Computed values

1. (10-10) Zr<sub>2</sub>CoGa<sub>3</sub> surface [P6<sub>3</sub>/mmc], 13.5 Å thick layer: EV93 DOS within ~0.2 eV of E<sub>F</sub> 0.969 states/eV per atom
2. AlPS<sub>4</sub> (aluminum thiophosphate) [C2/m], neutral missing S atom (V<sub>S</sub>) (1-fold site), vs. pure elements, 48 atoms/cell: r²SCAN+rVV10 formation energy E<sub>f</sub> 2.18 eV
3. La<sub>2</sub>Pd<sub>3</sub>NiGa<sub>2</sub> [P3m1], Sr on the La site (Sr<sub>La</sub>) (14-fold site), 1 out of 8: HISS DOS within ~0.4 eV of E<sub>F</sub> 0.436 states/eV per atom
4. (001) Zr<sub>2</sub>InN surface [Cmcm], 4.6 Å thick layer: HSE06 theoretical energy gap 0.00 eV
5. TiMo4 [R-3m]: HSE06 DOS within ~0.2 eV of E<sub>F</sub> 0.392 states/eV per atom
6. 1T-silicon ditelluride: r²SCAN+rVV10 volume 28.0 Å³ per atom
7. Nb<sub>4</sub>AuZnC<sub>2</sub> [P-6m2], neutral Zn-on-Au antisite defect (Zn<sub>Au</sub>), vs. pure elements, 32 atoms/cell: r²SCAN-L (remark: doubtful: it includes the strain energy of another functional's geometry) formation energy E<sub>f</sub> 0.08 eV
8. LiLa<sub>2</sub>FeO<sub>6</sub> [R-3], W on the Fe site (W<sub>Fe</sub>), 1 out of 4: r2SCAN (remark: not the ground state; doubtful: the run may have ended in a false, metastable or unconverged electronic or spin state) highest spin magnetic moment among all atomic sites 2.225 μ_B